Calculated properties

At the r²SCAN level, substitutional W on the Si site at the C core of the basal 90° Shockley partial dislocation in SiC (space group P6_3mc, no. 186) (4H polytype, Burgers vector 1/3⟨1-100⟩, line along ⟨11-20⟩, glide plane (0001), core structure: glide set, with the double-period reconstruction, one defect per 12.3 Å of line) (remark: this method missed its lab check in Si) shows a dislocation binding energy with the Fermi level at the middle of the band gap, positive if attractive, defect charge +1 in the bulk and 0 at the dislocation core of 2.28 eV, a binding energy to the dislocation in charge state +2 (positive = attractive) of 0.80 eV, a binding energy to the dislocation in charge state +1 (positive = attractive) of 1.36 eV and a binding energy to the dislocation in charge state 0 (positive = attractive) of 2.31 eV.